First-principles data

Compound	Space group	Theory	Remark	Enthalpy of formation [eV per atom]
V2B2C	Cmcm	PBE	-	-0.29
Re2MoTe6	C2/m	r2SCAN+rVV10	doubtful: two programs disagree under rev-vdW-DF2	0.00
Mg3Y3RhCuZn	P-62c	PBEsol	-	-0.36
Sr2Zr3O8	C2/m	MACE-MPA-0 (machine-learned potential)	-	-3.40
BaMgAuSi2	I-4m2	HSE06	-	-0.45
TiCo4Al3	I4/mmm	r2SCAN	-	-0.58
AuAlS2	P4_2/m	WC	doubtful: it relaxed to a cell whose proportions differ from the given one's by over 8%	-0.69
Sr2MnNbO6	Fm-3m	LAK	doubtful: it includes the strain energy of another functional's geometry	-3.04
CsSnTe2	I4/mcm	optB86b-vdW	doubtful: it includes the strain energy of another functional's geometry	-0.61
In5N3As2	C2	r2SCAN	-	-0.09
MgZnLa2Sn2	Immm	optB86b-vdW	doubtful: it includes the strain energy of another functional's geometry	-0.60
Hf2TiPd2Ni2Sb4	Pm	SCAN	doubtful: it includes the strain energy of another functional's geometry	-0.60